Calculated properties

Sr2MgCu (P4mm), with the lattice vectors of Sr2MgAg by r2SCAN (remark: doubtful) -> mean carrier speed at the Fermi energy 4.920 10⁵ m/s
Cd5SSeTe3 (R3m) by BEEF-vdW -> E_f -0.50 eV per atom
HfTiGe2O8 (I-4) by HSE06 (remark: doubtful: it includes the strain energy of another functional's geometry) -> excess enthalpy over a mechanical mixture of I41/a HfGeO4 and I41/a TiGeO4 14.27 meV per atom
Si5C (P-6m2), under uniaxial strain of -3% in the [1-100] direction by r2SCAN -> volume per atom 16.4 Å³ per atom